First-principles data

We ran harmonic transition-state theory on RPBE//rev-vdW-DF2 on the reaction SiF2* → SiF* + F* on Mo(110) precovered with 14.3 Si per nm² (1.12 nm² cell) (remark: the saddle has no imaginary mode on a rigid slab) and found that its log10 of the forward rate constant in s⁻¹ (200 °C) is 3.3, its log10 of the forward rate constant in s⁻¹ (300 °C) is 4.9, its log10 of the forward rate constant in s⁻¹ (400 °C) is 6.0, its log10 of the backward rate constant in s⁻¹ (300 °C, per site at unit coverages) is 6.0 and its log10 of the reaction probability per collision from the gas (300 °C) is -2.3.
We ran harmonic transition-state theory on optB88-vdW//rev-vdW-DF2 on the surface reaction CH3NH_ads → CH2NH_ads + H_ads on single-crystal Ru(10-11) (remark: the same calculation in rev-vdW-DF2 missed its lab check on barriers) and found that its log10 of the forward rate constant in s⁻¹ (200 °C) is 7.3, its log10 of the forward rate constant in s⁻¹ (300 °C) is 8.2, its log10 of the forward rate constant in s⁻¹ (400 °C) is 8.9 and its log10 of the backward rate constant in s⁻¹ (300 °C, per site at unit coverages) is 4.1.
When the surface reaction TiH(NH2)F_ads → Ti(NH2)F_ads + H_ads on TiN(100), N/Ti termination is calculated with harmonic transition-state theory on optB88-vdW//rev-vdW-DF2 (remark: the same calculation in rev-vdW-DF2 missed its lab check on barriers), the log10 of the forward rate constant in s⁻¹ (200 °C) is 1.4, the log10 of the forward rate constant in s⁻¹ (300 °C) is 3.5, the log10 of the forward rate constant in s⁻¹ (400 °C) is 4.9 and the log10 of the backward rate constant in s⁻¹ (300 °C, per site at unit coverages) is 9.8.
When the reaction CH3CCH* → CH3CC* + H* on Rh(111) is calculated with harmonic transition-state theory on optB88-vdW//rev-vdW-DF2 (remark: the same calculation in rev-vdW-DF2 missed its lab check on barriers), the log10 of the forward rate constant in s⁻¹ (200 °C) is 3.4, the log10 of the forward rate constant in s⁻¹ (300 °C) is 5.2, the log10 of the forward rate constant in s⁻¹ (400 °C) is 6.5, the log10 of the backward rate constant in s⁻¹ (300 °C, per site at unit coverages) is 7.4 and the log10 of the reaction probability per collision from the gas (300 °C) is 0.0.